PBEsol gives the Ta-Au-Zn compound TaAuZn₂ (space group Fm-3m, no. 225) a lowest optical phonon frequency at Γ (imaginary shown as negative) of 96.83 cm⁻¹.